We ran LAK with a full core hole on r²SCAN geometries on an O atom (neighbours Zn at 1.82 Å (which has 4 O), Zn at 1.91 Å (4 O), In at 2.14 Å (6 O)) in a-InGaZnO (In:Ga:Zn = 1:1:2) (undefected host, quenched structure no. 8, broadening width 1 eV, energies corrected to reproduce the experimental peak in ZnO) (remark: such values missed their lab check; a learned potential made the glass) and found that its leading-edge position of the O K-edge XAS at σ_abs = 0.25 Mb is 531.41 eV, its normalized first moment of the O K-edge XAS spectrum over 528–548 eV is 538.54 eV, its location of the 1st of 6 maxima in the O K-edge absorption cross-section is 533.0 eV, its O K-edge XAS peak position (peak 2 of 6) is 535.0 eV, its energy of the 3rd of 6 absorption maxima at the oxygen K edge is 536.8 eV and its oxygen K-edge absorption peak energy (4th of 6 peaks) is 539.9 eV.
When a Co atom occupying an In lattice site (CoIn) in cubic ordered In0.25Al0.75As (P-43m, #215) (atomically ordered alloy) is calculated with DFT-r2SCAN, the d_min(Co–As), q = +1 is 2.34 Å, the cobalt displacement from the lattice site in the +1 charge state is 0.03 Å, the d_min(Co–As), q = -1 is 2.40 Å and the cobalt displacement from the lattice site in the -1 charge state is 0.00 Å.
When the C–vacancy complex in cubic Au (Fm-3m, #225) is calculated with r²SCAN+rVV10 on rescaled r²SCAN geometries (remark: not checked against measurements), the log₁₀ c_v for 50% C trapping at 100 °C (c_v in vacancies per host atom) is -3.4, the log₁₀ c_v for 50% C trapping at 400 °C (c_v in vacancies per host atom) is -2.2 and the log₁₀ c_v for 50% C trapping at 800 °C (c_v in vacancies per host atom) is -1.6.
We ran transition-state theory with Eckart tunneling on PW6B95-D3(BJ)//ωB97X-D3(BJ) on the gas-phase protolysis Nb(CH3)3Cl2 + HCOOH → Nb(HCOO)(CH3)2Cl2 + CH4 (remark: the same calculation in ωB97M-V missed its lab check on rates) and found that its log10 rate constant (cm3 molecule-1 s-1, 100 °C, high-P limit) is -18.1, its log10 rate constant (cm3 molecule-1 s-1, 200 °C, high-P limit) is -17.6, its log10 rate constant (cm3 molecule-1 s-1, 300 °C, high-P limit) is -17.2 and its log10 rate constant (cm3 molecule-1 s-1, 400 °C, high-P limit) is -16.9.
We ran DFT-PBEsol on the band of the rock of CH3 bonded to N (the 2nd highest in wavenumber of 3 such; one mode per cell) at the reacting site before the step SiMe3* → SiMe2* + Me* (earlier: SiMe3(NMe2) dissociates at its bond to NMe2) on clean Ru(0001) surface (lateral cell size 1.0 nm²) (remark: not checked against measurements) and found that its integrated IR absorption intensity per cell, polarised along the surface normal is 0.0 km/mol.
We ran DD-RSH-CAM on Se on O's site in Dy2O3 (Ia-3) (remark: a further charge may be stable; a charge may not be stable) and found that its lowest value of q among the stable charge states is -2 e.
We ran DFT-PBEsol on the band of the bend of OH bonded to two Hf (the 2nd highest in wavenumber of 5 such; one mode per cell) at the reacting site before the step O-HfCl3* + H2O → O-HfCl2(OH)* + HCl (earlier: HfCl4 binds at O-H and loses Cl as HCl) on amorphous HfO2 with 6.7 OH per nm² (1.2 nm² cell) (remark: not checked against measurements; one small patch, and a learned potential made the glass; rough, from few k-points) and found that its in-plane IR intensity per cell (x + y) is 130 km/mol.
When the intermediate in the aqueous oxidation of the Ge-Ge bond of GeH-Ge at a corner of a ten-atom cage cut from germanium and capped with H, as on a (111) face (a cluster model of germanium) by HO2⁻ (3 further explicit waters, etchant at 1 mol/L, multistep oxidation; at this point: with the bond whole) is calculated with ωB97M-V/SMD//B3LYP-D4, the Ge–Ge(leaving group) Wiberg bond index is 0.72, the net atomic charge of the germanium centre from intrinsic atomic orbitals is -0.05 e and the intrinsic atomic orbital (IAO) charge of the departing germanium is 0.43 e.
When the Mg-N pair (MgHf–NO) in ordered Hf0.5Zr0.5O2 (Pc, #7) (polar orthorhombic phase, Hf and Zr in alternate (001) planes, charge +3, at a 3-fold site of O, C1 symmetry, local vibrational mode: the 3rd highest of 3) is calculated with DFT-r2SCAN, the normalized kinetic energy distribution (KED) weight in the mode for a neighboring O atom 1.26 Å away from the defect's N is 0.43, the normalized kinetic energy distribution (KED) weight in the mode for a neighboring O atom 1.27 Å away from the defect's N is 0.40 and the mode kinetic energy fraction on the defect N is 0.16.
We ran G0W0@ωB97X-D3(BJ)//ωB97X-D3(BJ) on gaseous ZnMe(NHMe) (name: methyl(methylamido)zinc) (remark: not checked against measurements) and found that its ionization energy of occupied level 2, counted from the highest, degenerate levels grouped is 10.4 eV, its ionization energy of occupied level 3, counted from the highest, degenerate levels grouped is 11.9 eV, its ionization energy of occupied level 4, counted from the highest, degenerate levels grouped is 13.7 eV, its ionization energy of occupied level 5, counted from the highest, degenerate levels grouped is 13.7 eV, its ionization energy of occupied level 6, counted from the highest, degenerate levels grouped is 14.4 eV and its ionization energy of occupied level 7, counted from the highest, degenerate levels grouped is 15.2 eV.
When the V_Ru–He complex in tetragonal Ru2Al3 (I4/mmm, #139) (He coordination: 9 Al + 5 Ru) is calculated with PBEsol on rescaled r²SCAN geometries (remark: not checked against measurements), the binding energy of interstitial helium to the vacancy excluding ZPE (positive for attraction) is 2.66 eV and the trapping energy of interstitial helium at the vacancy (positive if trapping is favourable, including r2SCAN zero-point energy) is 2.67 eV.
When a Ga atom (with a share of the trapped electrons; neighbours O at 1.90, 1.96 and 2.01 Å; nearest metal Ga at 2.62 Å; 1.43 Å from the defect) at an O vacancy with one H 2.9 Å away (charge -1; as H on metal; the missing O was bonded to 1 In and 2 Ga; the metals nearest to the vacant site are Ga at 1.4 Å, Ga at 1.6 Å, In at 2.2 Å, Ga at 2.8 Å and Ga at 3.5 Å) in a-InGaZnO (In:Ga:Zn = 2:3:1) is calculated with LAK on r²SCAN geometries (remark: such values missed their lab check; a learned potential made the glass; metals trap two of the electrons, and in HSE06 such forms are almost never as stable as charge +1), the ⁷¹Ga C_Q is -24.3 MHz and the EFG asymmetry parameter η is 0.21.
When zinc blende AlN:As with As on 8.33% of anion sites (σ = 0, Al48N44As4 supercell) is calculated with DFT-PBEsol (remark: not checked against measurements), the energy referenced to the wurtzite polymorph is 40.8 meV per formula unit.
When the reaction H2O2* → OOH* + H* on Mo(110) precovered with 2.9 (CH3)3CN per nm² (1.75 nm² cell) is calculated with rev-vdW-DF2 (remark: this method missed its lab check on clean surfaces' barriers; only an estimate, as no saddle converged; a reactant or product has no intact minimum), the apparent activation barrier, referenced to the gas-phase reactant is -1.02 eV.
We ran RPBE ΔSCF on r²SCAN+rVV10 geometries on an N atom (bonded to O and Co) of intact adsorbed Co(CO)3(NO) on bare Rh(111) (coverage 1.01 per nm²) (remark: its lab check passed, but had no case like this; at best metastable, as a reacted form is lower) and found that its N 1s binding energy (referenced to the Fermi level, calibrated to one measured line) is 400.26 eV.
We ran HSE06 ΔSCF on r²SCAN geometries on an In atom (with a share of the trapped electrons; neighbours O at 2.15, 2.18, 2.22 and 2.24 Å; nearest metal Zn at 2.84 Å; 1.71 Å from the defect) at an O vacancy (charge 0; the missing O was bonded to 1 In, 1 Ga and 2 Zn; nearest metals Zn at 1.7 Å, In at 1.7 Å, Zn at 1.8 Å, Ga at 2.4 Å and Ga at 3.6 Å) in amorphous In-Ga-Zn oxide (In:Ga:Zn = 1:4:1) (remark: not checked against measurements; a learned potential made the glass) and found that its XPS chemical shift ΔE_b of the In 3d level relative to its mean in the defect-free film is -0.23 eV.
We ran ωB97M-V//r²SCAN+rVV10 on the ligand transfer F* + TiCl4 → Cl* + TiFCl3, which hands Cl to a top Sn atom (originally bonded to 6 F; already with 1 Cl in place of as many F) on SnF4(001) (1.65 nm² cell) (remark: r2SCAN+rVV10 missed its lab check on barriers; a lower path may exist; the product has a lower form; the saddle may be that of another motion) and found that its max_(i<j) (E_j − E_i) along the reaction path, including desorption is 1.82 eV.
We ran HSE06 on r²SCAN geometries on a Ga atom (neighbours O at 1.90, 1.90, 1.95 and 2.05 Å; H at 1.66 Å; nearest metal Ga at 2.86 Å; 1.66 Å from the defect) at an O vacancy holding two H (charge 0; as two H on metals; the missing O was bonded to 3 Ga; nearest metals Ga at 2.0 Å, Ga at 2.1 Å, Ga at 2.5 Å, Ga at 3.4 Å and In at 3.5 Å) in amorphous oxide of In and Ga in the atomic ratio 1:5 (remark: such values missed their lab check; a learned potential made the glass; the sign means little, as η is near 1) and found that its ⁷¹Ga C_Q is 10.8 MHz and its EFG asymmetry parameter η is 0.98.
When a random atom in Ga2O3 with an amorphous structure (free of defects) is calculated with HSE06 ΔSCF on r²SCAN geometries (remark: not checked against measurements; a learned potential made the glass), the O 1s ⟨ΔE_b⟩ over 64 sites (zero at the mean O binding energy of the film without defects) is -0.05 eV, the ΔBE(O 1s) relative to the O mean in the defect-free film (min of 64 sites) is -1.11 eV, the ΔBE(O 1s) relative to the O mean in the defect-free film (max of 64 sites) is 0.96 eV, the site-to-site variation (1σ) in the O 1s core-level shift across 64 sites is 0.50 eV, the ΔE_B(O 1s) relative to the O average in the defect-free film (mean of the 3 sites coordinated to 2 Ga) is -0.77 eV and the ΔE_B(O 1s) relative to the O average in the defect-free film (mean of the 56 sites coordinated to 3 Ga) is -0.01 eV.
When interstitial Mg in a-SiOₓ with stoichiometry parameter x = 1.75 (net charge 0, mean of per-cell minimum-energy sites) is calculated with HSE06 on r²SCAN geometries (remark: not checked against measurements; the glass is a bond-switching model), the solution energy with a gas-phase Mg atom as reference is -0.52 eV.
When the reaction Ge-Se + H2S → Ge-SH + H-Se of one molecule with one Ge-Se bond in amorphous-phase GeSe2 (at one 2.39 Å bond picked as typical, with the attacked Ge bonded to 4 Se, and the leaving Se to 1 Se and 1 Ge at an angle of 102° to the bond) is calculated with rev-vdW-DF2 on r²SCAN+rVV10 geometries (remark: not checked against measurements; a learned potential made the glass; includes a lasting rearrangement of the glass), the reactant complex energy with respect to the isolated molecule and the empty glass is 0.59 eV.
We ran r²SCAN+rVV10 on the reaction Zr-O + NH3 → Zr-NH2 + H-O of one molecule with one Zr-O bond in amorphous-phase Zr2Al2O7 (at one 2.17 Å bond picked for a low transition state, with the attacked Zr bonded to 7 O, and the leaving O to 1 Al and 2 Zr at angles of 99° and 138° to the bond, at the transition state) (remark: a learned potential made the glass; the attacked bond doesn't fully break) and found that its d(Zr–O) between the attacked and leaving atoms is 2.47 Å, its distance between the attacked Zr and the N of the molecule is 2.36 Å, its interatomic distance between the reacting molecule's N and the migrating H is 1.42 Å and its separation between the departing oxygen and the hydrogen being transferred is 1.07 Å.
When interstitial Sc diffusion in hexagonal Ta5N6 (P63/mcm, #193) is calculated with DFT-r2SCAN, the Q_Bader(Sc), lowest-energy state is 1.80 e, the local magnetic moment on Sc in the most stable configuration is 0 μB, the defect relaxation volume in the ground state is 7.4 Å³ and the d_min(Sc-N) in the lowest-energy configuration is 2.18 Å.
When the gas-phase dissociative electron attachment e⁻ + P(NHMe)3 → P(NHMe)2 + NHMe⁻ is calculated with B2GP-PLYP-D3(BJ)//ωB97X-D3(BJ) (remark: not checked against measurements), the thermochemical threshold at 0 K is 2.86 eV.
We ran r²SCAN+rVV10 on the short-circuited TiN(111)/Pca2_1-Hf0.5Zr0.5O2(001)/TiN(111) heterostructure with each electrode terminated by its Ti plane (8 cation planes thick, ordered alloy, rock-salt TiN strained to fit the film, abrupt single-domain model, polarization counted from cubic fluorite, with W in place of the metal of the electrode's first plane at its top interface) (remark: not checked against measurements; such voltages were far off in lab checks, mostly with the wrong sign) and found that its built-in bias from the top-minus-bottom electron barrier difference at zero electric displacement is 0.81 V.
When the surface dissociation step Al(C2H5)F2* + * → Al(C2H5)F* + F* on Al/Ru-terminated RuAl(110) is calculated with harmonic transition-state theory on rev-vdW-DF2 (remark: this method missed its lab check on barriers), the log10 of the rate constant of the forward reaction in s⁻¹ at 200 °C is 7.9, the log10 of the rate constant of the forward reaction in s⁻¹ at 300 °C is 8.8, the log10 of the rate constant of the forward reaction in s⁻¹ at 400 °C is 9.5, the log10 of the reverse reaction rate per site in s⁻¹ at unit coverages and 300 °C is 12.6 and the base-10 logarithm of the reactive sticking coefficient at 300 °C is 0.0.
When a single Mo adatom on the Cu(111) surface whose outermost layer is one-quarter Co is calculated with DFT-PBEsol (remark: not checked against measurements; functionals disagree on its spin; the added element's arrangement is assumed), the E_a for hopping along the fast-diffusion direction is 1.263 eV and the exchange diffusion barrier with a surface atom is 1.165 eV.
We ran ωB97X-D3(BJ) on the gas-phase ligand exchange Ru(Me-amd)2(CO)2 + BCl3 → Ru(Me-amd)Cl(CO)2 + BCl2N(C(CH3)(NCH3))(CH3) (Me-amd: N,N'-dimethylacetamidinate) and found that its ΔS_TS (298 K, 1 bar, singlet, step 2 of 2, vs. separated reactants) is -214.8 J/(mol K) and its vibrational zero-point term in H(TS) − H(separated reactants) for elementary step 2 of 2 along the singlet route is 9.5 kJ/mol.
We ran HSE06-D3(BJ)//r²SCAN+rVV10 on the reaction O-H* + WF6 → O-WF5* + HF (first ligand exchange) on GaN(0001) with three quarters of the topmost Ga atoms bearing OH and the remaining quarter bearing H2O (1.05 nm² slab cell) (remark: not checked against measurements; other bonds change too; the polar slab has an unscreened field) and found that its adsorption energy before reaction (negative if bound) is -1.71 eV, its net reaction energy including product desorption, from separated reactants to separated products is -0.95 eV, its pre-desorption reaction energy, from separated reactants to adsorbed products is -1.42 eV and its desorption energy of the gaseous product is 0.46 eV.
When orthorhombic Pmc2₁ MgZnO2 with Mo at 2.6×10²¹ cm⁻³ on 12.5% of Zn sites (ordered alloy host, neutral periodic dopants, undoped r2SCAN lattice kept, Wyckoff site symmetry m, no SOC) is calculated with TASK on r²SCAN geometries (remark: not checked against measurements; the host is distorted throughout the cell; another form is close in energy, and other methods may prefer it; the valence band edge is ill-defined), the calculated average energy of the lowest majority-spin dopant band in the gap above the VB edge is 1.78 eV, the calculated E_IB,bottom − E_V for the lowest majority-spin impurity band in the gap is 1.40 eV, the calculated top of the lowest impurity band in the majority-spin channel in the band gap, measured from the valence band maximum is 1.94 eV, the electron filling of the lowest-lying majority-spin impurity band within the bandgap is 100 %, the share on Mo of the lowest majority-spin impurity band in the gap is 20 % and the fraction on the neighbours of Mo of the lowest majority-spin impurity band in the gap is 6 %.
When the reaction C5H5* → C5H4* + H* (ligand's decomposition on a metal; following CpH → C5H5* + H) on Ta(110) clean surface (1.23 nm² slab cell) is calculated with r²SCAN+rVV10 (remark: not checked against measurements), the Δ_rE is -0.62 eV and the E_rxn to the product, at the best site located is -0.91 eV.
We ran HSE06 ΔSCF on r²SCAN+rVV10 geometries on an N atom (bonded to 2 C and Ta, and to Al of the surface; one of 2 alike) of intact adsorbed Ta(NtBu)(NEt2)3 on bare, unpassivated (0001) surface of the α polymorph of Al2O3 (adsorption density 0.73 nm⁻²) (remark: not checked against measurements; partly dissociated, with a bond stretched by over 18%) and found that its N 1s core-level shift relative to N bonded to 2 C and Ta in gas-phase Ta(NtBu)(NEt2)3 is 0.32 eV.